altaite (lead telluride), V_Te, under the most favorable growth conditions for the defect by r²SCAN+rVV10 with HSE06 band edges (remark: further charges may be stable) => E_form (EF at midgap) 1.10 eV
Sr2Bi2O2S3 in #12, H_i, under the most favorable growth conditions for the defect by r²SCAN with HSE06 band edges => E_form (EF at midgap) 0.85 eV
RhSbS3 in #62, H_i, under the most favorable growth conditions for the defect by r²SCAN with HSE06 band edges => E_form (EF at midgap) 1.09 eV
15R-ZnS in R3m, S vacancy, site 3a at 0 0 0.58, in the growth that favours it most by r²SCAN with HSE06 band edges => E_form (EF at midgap) 2.04 eV
TaRuAs in F-43m, P on As's site, in the growth that favours it most by r²SCAN with HSE06 band edges => E_form (EF at midgap) 0.78 eV
gray selenium, Sb_Se, under the most favorable growth conditions for the defect by r²SCAN+rVV10 with HSE06 band edges (remark: further charges may be stable) => E_form (EF at midgap) 0.85 eV
K2LiAlP2 in #72, C_P, under the most favorable growth conditions for the defect by r²SCAN with HSE06 band edges => E_form (EF at midgap) 2.10 eV
Cd2ZnSe2S in #36, V_Se, under the most favorable growth conditions for the defect by r²SCAN+rVV10 with HSE06 band edges => E_form (EF at midgap) 1.33 eV
lithium aluminum telluride in #122, Mg_Li, under the most favorable growth conditions for the defect by r²SCAN+rVV10 with HSE06 band edges => E_form (EF at midgap) 0.27 eV
beryllium oxide in #136, C_O, under the most favorable growth conditions for the defect by r²SCAN with HSE06 band edges => E_form (EF at midgap) 4.80 eV
BeAs2 in C2/c, C on As's site, site 8f at 0.17 0.06 0.93, in the growth that favours it most by r²SCAN with HSE06 band edges => E_form (EF at midgap) 2.19 eV
Ca3Ga2P4 in #15, Mg_Ga, under the most favorable growth conditions for the defect by r²SCAN with HSE06 band edges => E_form (EF at midgap) 0.10 eV
Y3BiO3 in #12, Y_i, under the most favorable growth conditions for the defect by r²SCAN with HSE06 band edges => E_form (EF at midgap) 4.31 eV
Cs2LiScCl6 in #166, V_Li, under the most favorable growth conditions for the defect by r²SCAN+rVV10 with HSE06 band edges (remark: further charges may be stable) => E_form (EF at midgap) -0.13 eV
AgInSeS in #9, Sr_Ag, under the most favorable growth conditions for the defect by r²SCAN+rVV10 with HSE06 band edges => E_form (EF at midgap) 1.06 eV
KAg5S3 in P-62c, Ba on K's site, site 2a at 0 0 0, in the growth that favours it most by r²SCAN with HSE06 band edges => E_form (EF at midgap) 0.02 eV
CuScHfSe4 in #74, Sc_Hf, under the most favorable growth conditions for the defect by r²SCAN with HSE06 band edges => E_form (EF at midgap) -0.02 eV
Sr6SeS5 in #12, Nd_Sr, 4i, frac. coords. 0.25 0 0.75, growth conditions minimizing the defect's E_form by r²SCAN+rVV10 with HSE06 band edges (remark: further charges may be stable) => E_form (EF at midgap) -0.91 eV
cubic magnesium stannide, V_Mg, under the most favorable growth conditions for the defect by r²SCAN with HSE06 band edges => E_form (EF at midgap) 1.02 eV
Bi3Al5O12 in #230, V_O, under the most favorable growth conditions for the defect by r²SCAN with HSE06 band edges (remark: further charges may be stable) => E_form (EF at midgap) 2.95 eV
LaMg3Bi3 in #148, Mg_La, under the most favorable growth conditions for the defect by r²SCAN+rVV10 with HSE06 band edges => E_form (EF at midgap) 0.24 eV
CuHg2AlSe4 in I-4, Hg on Cu's site, in the growth that favours it most by r²SCAN+rVV10 with HSE06 band edges => E_form (EF at midgap) 0.04 eV
LaGaTe2 in P21/m, Ga vacancy, in the growth that favours it most by r²SCAN+rVV10 with HSE06 band edges => E_form (EF at midgap) 0.27 eV
Ag2Al2SeS3 in #5, H_i, under the most favorable growth conditions for the defect by r²SCAN with HSE06 band edges => E_form (EF at midgap) 1.65 eV
Ag2CdSnS4 in #121, Cd_Ag, under the most favorable growth conditions for the defect by r²SCAN+rVV10 with HSE06 band edges (remark: further charges may be stable) => E_form (EF at midgap) 0.13 eV
Cs2Ba3Cu2Sb2S10 in #12, V_Ba, 2a site (0, 0, 0), most favorable growth conditions for the defect by r²SCAN+rVV10 with HSE06 band edges (remark: further charges may be stable) => E_form (EF at midgap) 0.27 eV
Ge(TeO3)2 in #14, V_O, at (0.19, 0.09, 0.24), Wyckoff 4e, for the growth condition that minimizes the defect's E_f by r²SCAN with HSE06 band edges (remark: further charges may be stable) => E_form (EF at midgap) 1.74 eV
MgAl2TiO6 in #146, F_O, Wyckoff position 9b at (0.06, 0.7, 0.28), most favourable chemical potential limit for the defect by r²SCAN with HSE06 band edges (remark: further charges may be stable) => E_form (EF at midgap) -0.55 eV
rock-salt SrSe in Fm-3m, Na on Sr's site, in the growth that favours it most by r²SCAN+rVV10 with HSE06 band edges (remark: further charges may be stable) => E_form (EF at midgap) -0.14 eV
GeAsSe in Pnna, F on Se's site, in the growth that favours it most by r²SCAN+rVV10 with HSE06 band edges => E_form (EF at midgap) 1.36 eV
ScInS2 in #166, S_i, under the most favorable growth conditions for the defect by r²SCAN with HSE06 band edges (remark: further charges may be stable) => E_form (EF at midgap) 2.30 eV
Hf3O3N2 in #8, V_Hf, 2a site (0.06, 0, 0.69), most favorable growth conditions for the defect by r²SCAN with HSE06 band edges => E_form (EF at midgap) 6.72 eV